Simulation summary

According to LDA+U, a SrNiO3(10-10) slab [P63mc, hexagonal] (4.6 Å thick film) (remark: doubtful: it includes the strain energy of another functional's geometry) has a surface energy of 0.9 J/m².
At the r2SCAN+rVV10 level, an IrNi2(001) slab [I4/mmm, tetragonal] (5.1 Å thick film) (remark: doubtful: it includes the strain energy of another functional's geometry) shows a surface energy of 2.7 J/m².
At the WC level, an IrPtGe2(010) slab [P21/m, monoclinic] (5.5 Å thick film) (remark: doubtful: it includes the strain energy of another functional's geometry) shows a surface energy of 1.7 J/m².
At the EAM (force field) level, a Mo2PtPd6(100) slab [C2/m, monoclinic] (11.0 Å thick film) shows a surface energy of 1.6 J/m².
According to PET-OMAD-S (machine-learned potential), a Sr2Si(110) slab [Pnma, orthorhombic] (8.6 Å thick film) has a surface energy of 0.5 J/m².
According to WC, the (101) surface of CaCo2Sn2 [I4/mmm] (11.7 Å film) (remark: doubtful: it includes the strain energy of another functional's geometry) has a surface energy of 1.4 J/m².
According to MACE-MPA-0 (machine-learned potential), a MgHfZn(100) slab [P4/nmm, tetragonal] (4.8 Å thick film) has a surface energy of 1.3 J/m².
At the MACE-MPA-0 (machine-learned potential) level, a Ti6InSb2(10-10) slab [P-62m, hexagonal] (6.3 Å thick film) shows a surface energy of 1.3 J/m².
According to r2SCAN, a Rh7Co2(10-10) slab [P-31m, trigonal] (7.9 Å thick film) (remark: not the ground state) has a surface energy of 2.3 J/m².
At the mBEEF level, an Y3PdCu2(110) slab [P4/mmm, tetragonal] (9.7 Å thick film) (remark: doubtful: it includes the strain energy of another functional's geometry) shows a surface energy of 1.0 J/m².
At the HSE06 level, a La2RuCo3(10-10) slab [P63/mmc, hexagonal] (8.9 Å thick film) (remark: doubtful: it includes the strain energy of another functional's geometry) shows a surface energy of -1.0 J/m².
At the LDA level, the (001) surface of ScSi [Pnma] (7.9 Å film) (remark: doubtful: it includes the strain energy of another functional's geometry) shows a surface energy of 2.0 J/m².
According to GAM, an Al2CO(110) slab [I-42d, tetragonal] (7.8 Å thick film) has a surface energy of 1.6 J/m².
At the r2SCAN level, a Ni5Ge(100) slab [C2/m, monoclinic] (7.4 Å thick film) shows a surface energy of 2.3 J/m².
At the PET-OMat-S (machine-learned potential) level, the (100) surface of HgZnTe2 [Pmn21] (6.6 Å film) shows a surface energy of 0.2 J/m².
At the BLYP level, a RhNiCu2(010) slab [C2/m, monoclinic] (5.1 Å thick film) (remark: doubtful: it includes the strain energy of another functional's geometry) shows a surface energy of 1.6 J/m².
According to LDA, a SrPtSb(11-20) slab [P-6m2, hexagonal] (11.3 Å thick film) (remark: doubtful: it includes the strain energy of another functional's geometry) has a surface energy of 1.0 J/m².
At the r2SCAN level, a La2TaN3O(100) slab [Immm, orthorhombic] (7.9 Å thick film) shows a surface energy of 1.3 J/m².
At the PET-OMat-S (machine-learned potential) level, a ScZrN2(110) slab [P4/mmm, tetragonal] (11.3 Å thick film) shows a surface energy of 1.2 J/m².
According to HSE06, the (0001) surface of ScPt2Zn2Ga2 [R-3m] (13.8 Å film) (remark: doubtful: it includes the strain energy of another functional's geometry) has a surface energy of 1.3 J/m².
At the PBEsol level, the (010) surface of La2WMoC3 [Cm] (6.8 Å film) shows a surface energy of 1.8 J/m².
At the PET-MAD-S 1.6 (machine-learned potential) level, a NbV6Mo2(001) slab [C2/m, monoclinic] (8.7 Å thick film) shows a surface energy of 3.0 J/m².
According to PBEsol, a Ga6PAs5(100) slab [C2, monoclinic] (17.9 Å thick film) has a surface energy of 0.7 J/m².
At the r2SCAN level, a Li3Tl2Br5(010) slab [C2/m, monoclinic] (6.3 Å thick film) shows a surface energy of 0.2 J/m².